compound & case & functional & remark & result \\
\hline
step Ti(CH3C(CH3)O)* → Ti* + CH3C(CH3)O* on the Si/Ti-terminated Ti5Si3(0001) surface & - & optB88-vdW//rev-vdW-DF2 & the same calculation in rev-vdW-DF2 missed its lab check & activation barrier from the adsorbed reactant 0.56 eV \\
the reaction RuF5* → RuF4* + F* on Ru(0001) precovered with 15.7 Zn per nm² & 1.02 nm² cell & r2SCAN+rVV10//rev-vdW-DF2 & the same calculation in rev-vdW-DF2 missed its lab check on clean surfaces' barriers; an adsorbed state may be short-lived; it may split as it lands & activation barrier from the adsorbed reactant 0.21 eV \\
surface reaction CHCHCHCHC(a) → CHCHC(a) + C2H2(a) on ZrSi2(021) terminated by Si (cell with c < a < b) & - & rev-vdW-DF2 & this method missed its lab check & activation barrier from the adsorbed reactant 0.67 eV \\
SiH3Cl* → SiH2Cl* + H* over Si-terminated CoSi2(111) in the presence of 6.3 CH2CHCH2 per nm² & supercell area of 1.12 nm² & rev-vdW-DF2 & this method missed its lab check on clean surfaces' barriers; the surface itself rearranges; the barrier may be too high, as the path starts above the reactants' lowest state; the layer rearranges into a higher form than its reference, and a lower one may exist; the search may have missed a lower arrangement of the layer; a lower path may have been missed; DFT didn't follow the whole path & activation barrier from the adsorbed reactant 2.11 eV \\
reaction Ti(CH3)Cl3* → Ti(CH2)Cl3* + H* on Al-terminated γ-TiAl(110) precovered with 8.8 CH3 per nm² & supercell area of 1.37 nm² & RPBE//rev-vdW-DF2 & the surface itself rearranges; the layer has a lower arrangement that the search missed; the search may have missed a lower arrangement of the layer; may include a further rebuilding of the surface; the layer is metastable; only an estimate, as no saddle converged; the reactant is unbound in this method, so this means little & activation barrier from the adsorbed reactant 1.29 eV \\
H2O2* dissociation to OOH* + H* on CO/Ir(111) with 7.8 CO species/nm² & supercell area of 1.03 nm² & r2SCAN+rVV10//rev-vdW-DF2 & the same calculation in rev-vdW-DF2 missed its lab check on clean surfaces' barriers; the layer rearranges into a higher form than its reference, and a lower one may exist & activation barrier from the adsorbed reactant 0.64 eV \\
reaction Mo(CH2CHCH2)Cp(CO)2* → MoCp(CO)2* + CH2CHCH2* on Mo(111) & - & RPBE//rev-vdW-DF2 & the barrier may be far too high, as the path may not begin at the reactant's lowest pose & activation barrier from the adsorbed reactant 1.05 eV \\
elementary step CHNH* + * → HCN* + H* on Ni2Al3(10-11) with Al termination & - & RPBE//rev-vdW-DF2 & - & activation barrier from the adsorbed reactant 1.86 eV \\
CH3OH(ads) → CH3O(ads) + H(ads) on Rh(211) at a Cl precoverage of 5.6 nm⁻² & supercell area of 1.07 nm² & r2SCAN+rVV10//rev-vdW-DF2 & the same calculation in rev-vdW-DF2 missed its lab check on clean surfaces' barriers; the slab's lower magnetic state isn't used & activation barrier from the adsorbed reactant 1.01 eV; reverse activation barrier from the separately adsorbed products 0.67 eV; energy of the transition state less that on the clean surface, both relative to the gas 0.52 eV \\
the reaction SiCl4* → SiCl3* + Cl* on Si-terminated Mo3Si(110) precovered with 3.0 CO per nm² & 1.35 nm² cell & RPBE//rev-vdW-DF2 & DFT didn't follow the whole path; the reactant is unbound in this method, so this means little & activation barrier from the adsorbed reactant 0.67 eV \\
elementary step Al(CH3)Cl2* → Al(CH3)Cl* + Cl* on the Al/Cu-terminated η2-CuAl(001) surface, with cell axes ordered b < c < a & - & optB88-vdW//rev-vdW-DF2 & the same calculation in rev-vdW-DF2 missed its lab check & activation barrier from the adsorbed reactant 0.42 eV; energy of the transition state relative to the gas-phase reactant -1.70 eV \\
the reaction MoI4* → MoI3* + I* on Si-terminated tetragonal MoSi2(112) precovered with 19.4 Mo per nm² & 1.24 nm² cell & r2SCAN+rVV10//rev-vdW-DF2 & the same calculation in rev-vdW-DF2 missed its lab check on clean surfaces' barriers; the surface itself rearranges; the layer rearranges into a lower form than its reference; an adsorbed state may be short-lived; it may split as it lands; the barrier may be too high, as the path starts above the reactants' lowest state; only an estimate, as no saddle converged; further bonds break past the saddle & activation barrier from the adsorbed reactant 0.42 eV \\
the reaction Ni(dmap)2* → Ni(dmap)* + dmap* on Al/Ni-terminated NiAl(110) precovered with 1.8 CH3CH(CH2)CH3 per nm² & 1.64 nm² cell, dmap: 1-dimethylamino-2-propoxide & optB88-vdW//rev-vdW-DF2 & the same calculation in rev-vdW-DF2 missed its lab check on clean surfaces' barriers; the path may rise further; only an estimate, as no saddle converged; DFT didn't follow the whole path & activation barrier from the adsorbed reactant 0.33 eV \\
SiH2I2* → SiHI2* + H* over Si-terminated NiSi2(111) in the presence of 1.7 PF3 per nm² & supercell area of 1.15 nm² & r2SCAN+rVV10//rev-vdW-DF2 & the same calculation in rev-vdW-DF2 missed its lab check on clean surfaces' barriers; an adsorbed state may be short-lived & activation barrier from the adsorbed reactant 0.57 eV; reverse activation barrier from the separately adsorbed products 1.79 eV \\
reaction NiCl* → Ni* + Cl* on Ni-terminated δ-Ni2Si(100) (axes b < a < c) precovered with 15.3 Si per nm² & supercell area of 1.05 nm² & rev-vdW-DF2 & this method missed its lab check on clean surfaces' barriers; a bond is so stretched that an adsorbate may be little more than its pieces; the barrier may be far too high, as the path may not begin at the reactant's lowest pose & activation barrier from the adsorbed reactant 0.55 eV \\
Al(CH3)3–Br bond-breaking step Al(CH3)3Br* → Al(CH3)3* + Br* on Al-terminated D023-ZrAl3(110) & - & RPBE//rev-vdW-DF2 & only an estimate, as no saddle converged & activation barrier from the adsorbed reactant 0.10 eV \\
dissociation of SiClF* into SiF* and Cl* on the Si-terminated HfSi(210) surface (lattice parameters b < c < a) & - & RPBE//rev-vdW-DF2 & - & activation barrier from the adsorbed reactant 0.18 eV \\
elementary step Hf(NH)F3* → HfNF3* + H* at the Hf/N-terminated (100) surface of HfN & - & optB88-vdW//rev-vdW-DF2 & the same calculation in rev-vdW-DF2 missed its lab check; the barrier may be too low, as DFT didn't follow the whole path & activation barrier from the adsorbed reactant 1.49 eV \\
the reaction Si2Cl6* → 2 SiCl3* on Si-terminated NbSi2(10-12) precovered with 5.2 I per nm² & 1.53 nm² cell & r2SCAN+rVV10//rev-vdW-DF2 & the same calculation in rev-vdW-DF2 missed its lab check on clean surfaces' barriers; only an estimate, as no saddle converged & activation barrier from the adsorbed reactant 1.74 eV; energy of the transition state relative to the gas-phase reactant 1.13 eV \\
the reaction CF2C(O)CHC(CF)O* → CC(O)CHC(CF2)O* + F* on Al/Cu-terminated θ-CuAl2(101) & - & rev-vdW-DF2 & this method missed its lab check & activation barrier from the adsorbed reactant 0.18 eV \\
splitting of surface-bound H2O into surface-bound OH and H on the Al/Rh-terminated (110) face of RhAl already carrying 3.0 AlCl adsorbates per square nanometer & supercell area of 1.01 nm² & optB88-vdW//rev-vdW-DF2 & the same calculation in rev-vdW-DF2 missed its lab check on clean surfaces' barriers; the search may have missed a lower arrangement of the layer & activation barrier from the adsorbed reactant 0.69 eV; reverse activation barrier from the separately adsorbed products 1.03 eV; energy of the transition state less that on the clean surface, both relative to the gas -0.02 eV \\
the reaction Si3H8* → SiH3SiH2* + SiH3* on Si-terminated PtSi(011) (axes b < a < c) precovered with 3.8 CH3 per nm² & 1.58 nm² cell & r2SCAN+rVV10//rev-vdW-DF2 & the same calculation in rev-vdW-DF2 missed its lab check on clean surfaces' barriers & activation barrier from the adsorbed reactant 0.54 eV; reverse activation barrier from the separately adsorbed products 2.27 eV; energy of the transition state relative to the gas-phase reactant -0.01 eV; energy of the transition state less that on the clean surface, both relative to the gas -0.03 eV \\
decomposition of CH3CHCH3* into CH3CCH3* and H* over Ni/Si-terminated NiSi(010) (lattice constants ordered b < a < c) & - & rev-vdW-DF2 & this method missed its lab check & activation barrier from the adsorbed reactant 1.15 eV \\
the reaction Ti(CH3)2(Cp)* → Ti(CH3)2* + (Cp)* on Si/Ti-terminated C54-TiSi2(131) (axes a < b < c) & - & r2SCAN+rVV10//rev-vdW-DF2 & the same calculation in rev-vdW-DF2 missed its lab check; a much lower path may exist; DFT didn't follow the whole path & activation barrier from the adsorbed reactant 1.45 eV \\